According to PBEsol+DMFT, RuCo2NiIrAl5 (Amm2) has a maximum long-time d-shell magnetic moment in the paramagnetic phase of 0.199 μB, a largest instantaneous d-shell magnetic moment of 1.345 μB and a mass enhancement factor of 1.319.
According to PBEsol+DMFT, Fe₃AlGe₂ (iron aluminum germanide) (P6/mmm) has a maximum long-time d-shell magnetic moment in the paramagnetic phase of 1.069 μB, a largest instantaneous d-shell magnetic moment of 1.936 μB and a mass enhancement factor of 2.709.